First-principles data

Calculations on tetragonal Ba<sub>2</sub>Zn<sub>3</sub>AlGe<sub>4</sub> in #115 with r2SCAN (remark: metallic, and in good metals electrons carry most of the heat) yield a K/G of 1.48, a P-wave velocity V<sub>P</sub> of 4.39 km s⁻¹, a transverse speed of sound of 2.61 km s⁻¹, a mean acoustic wave velocity of 2.89 km s⁻¹, a Debye temperature θ<sub>D</sub> of 308 K and a κ<sub>ph</sub>,min of 0.69 W/mK.

With r2SCAN+rVV10 shifted to the HSE06 gap, we obtain for orthorhombic CsAgH<sub>2</sub>Cl<sub>4</sub> in #23 a refractive index in the long-wavelength limit of 1.68, a clamped-ion dielectric permittivity ε(∞) of 2.84, an optical constant n at 589 nm of 1.71, a birefringence in the long-wavelength limit of 0.108, a birefringence Δn at 589 nm of 0.115 and an Abbe number of 44.

Calculations on rhombohedral Cu<sub>3</sub>Co<sub>9</sub>O<sub>16</sub> in #160 with r2SCAN+U yield an average volume per atom of 9.5 Å3/atom.

With r2SCAN+U, we obtain for monoclinic SrGaUO<sub>5</sub> in #15 a calculated E<sub>g</sub> (direct) of 2.60 eV and a calculated E<sub>g</sub> (with SOC) of 2.25 eV.